Computed values

formula  space group  method  γ_surf [J m⁻²]
cubic LaTiO3(110)  Pm-3m  r2SCAN+rVV10  1.43
alpha-Sc(20-21)  -  r2SCAN meta-GGA  1.31
RbPt4Ga4(110)  I4/m  r2SCAN meta-GGA  0.54
Bi6SbO12(0001)  R-3  DFT (PBEsol)  0.43